Simulation summary

With r²SCAN, we obtain for Pb2Sn2SSe3 (Pmm2) (-0.75% strain applied along the [010] axis) an a of 4.257 Å, a cell parameter along the b axis of 6.038 Å, a c-axis length of 8.654 Å, a ρ_calc of 6.874 g/cm³, a mean distance to the closest neighbouring atom of 2.915 Å and a shortest Se–neighbor distance in the first coordination shell of 2.927 Å.

With r²SCAN, we obtain for wurtzite zinc selenide (+2% strain applied along the [1-100] axis) an a of 4.051 Å, a c-axis length of 6.548 Å, a ρ_calc of 5.225 g/cm³, a mean distance to the closest neighbouring atom of 2.457 Å, a shortest Se–neighbor distance in the first coordination shell of 2.457 Å and a longest Se bond length in the first coordination shell of 2.471 Å. Experimentally, unstrained ZnSe (wurtzite, P63mc) has a = 3.996 Å (298 K) and a density of 5.26 g/cm³ (300 K).